compound & space group & case & observed & method & remark & me* [mₑ] \\
\hline
Fr2TeCl6 & Fm-3m, No. 225 & ε_biax = +0.8% in the (110) plane & - & PBEsol & doubtful & 0.66 \\
NaBaCdSb & F-43m & - & - & mBJ & - & 0.22 \\
Co2BiAsS2 & P21, No. 4 & - & - & TASK & - & 2.23 \\
h-BN & P63/mmc & -3.6% uniaxial strain along [1-100], other dimensions held & - & rev-vdW-DF2 & - & 0.53 \\
Mg6Te5Se & C2/m, No. 12 & - & - & LAK & doubtful & 0.23 \\
Cu2ZnHfS4 & Pmn21 & - & - & BLYP & - & 1.02 \\
KMg4PAs2 & P4/mmm, No. 123 & P = 2 GPa & - & LDA & - & 0.36 \\
CsCl-type cesium bromide & - & ε_biax = -1.6% in the (110) plane & - & PBEsol & - & 0.29 \\
C8H6O4S2W & P-1 & at 3 GPa & - & r²SCAN+D3(BJ) & doubtful: the cell isn't fully relaxed & 3.32 \\
Cu2CdSiTe4 & Ama2, No. 40 & - & - & PBEsol+D3(BJ) & - & 0.08 \\
Sr3PbO4 & Pm-3m, No. 221 & - & - & LDA (VWN) & - & 0.32 \\
CsHAs2MoO9 & P21/c, No. 14 & - & - & PBEsol & doubtful: two programs disagree under PBEsol & 3.36 \\
MgCdCoAs2O8 & P1, No. 1 & - & - & r2SCAN & - & 0.40 \\
LiZnCdGaSe4 & I-4, No. 82 & - & - & GLLB-SC & - & 0.17 \\
MgLa2SiO6 & R-3, No. 148 & - & - & r2SCAN & - & 0.86 \\
Na2PuCl6 & C2/m, No. 12 & - & - & PBEsol & doubtful & 6.22 \\
lutetium tantalate & Cmc21, No. 36 & uniaxial strain ε = +3% along [001] & - & TASK & - & 1.46 \\
Au2CdSiSe4 & I-42m, No. 121 & - & - & TASK & - & 0.06 \\
Cd3Mg2S4Se & Imm2 & - & - & SOGGA & - & 0.28 \\
C20H20S2 & P-1, No. 2 & - & - & HISS & - & 2.13 \\
Ag2HgSiSeTe3 & Cm, No. 8 & - & - & TASK & doubtful & 0.20 \\
InGaAlAs3 & P3m1 & - & - & r2SCAN & - & 0.06 \\
zinc sulfide & P63mc, No. 186 & uniaxial strain ε = +1.5% along [1-100] & unstrained ZnS (hexagonal (C6v)): electron mass = 0.28 m_e (single crystal) & r2SCAN & - & 0.19 \\
Ba2SrTi3O9 & Cm, No. 8 & - & - & r2SCAN & - & 0.87 \\
Na3MnCl5 & I4/mcm, No. 140 & - & - & HISS & - & 0.41 \\
Na2CdGeS4 & I-42m & - & - & PBEsol & - & 0.25 \\
C30H36Br2N2O4 & P-1, No. 2 & - & - & rVV10 & doubtful: the cell isn't fully relaxed & 3.75 \\
LiCdBN2 & I-4m2, No. 119 & same cell size and shape as LiMgBN2 & - & TASK & - & 0.47 \\
Sr2Bi2O2Se3 & C2/m, No. 12 & ε_biax = -3% in the (001) plane & - & PBEsol & - & 0.42 \\
C2As2F12N2Te4 & P21/c & at 4 GPa & - & r²SCAN+D3(BJ) & - & 1.07 \\
CdSiN2 & I-42d & -1.2% biaxial strain in the (001) plane & - & r2SCAN & - & 0.32 \\
germanium tetrabromide & I-42m, No. 121 & P = 6 GPa & - & LDA & - & 0.64 \\